| formula | space group | system | functional | computed band gap [eV] |
|---|---|---|---|---|
| CoCl3 (cobaltic chloride) | R-3 | ultrathin sheet, 3 layers | hybrid DFT (HSE06) | 3.4 |
| SrCa2N2 | P-3m1 | (11-20) surface, 7.9 Å film | r2SCAN+rVV10 | 0.8 |
| Sc4SnBiN2 | P-6m2 | - | hybrid DFT (HSE06) | 0.0 |
| MgNi2P2 | I4/mmm | (100) facet, 11.5 Å film | hybrid DFT (HSE06) | 0.0 |
| PrAsTe | Pnma | (010) surface, 4.1 Å film | DFT-PBEsol | 0.0 |
| CaAuCuGe2 | I-4m2 | (100) facet, 10.6 Å film | hybrid DFT (HSE06) | 0.0 |
| NpB12 (neptunium dodecaboride) | Fm-3m | (001) facet, 11.1 Å film | v2-sregTM | 0.0 |
| Sc2Ni2In | - | slab model of the (100) surface, about 7 Å thick (on the ordered crystal's own axes), with Pd for the outermost Ni | vdW-DF2 | 0.0 |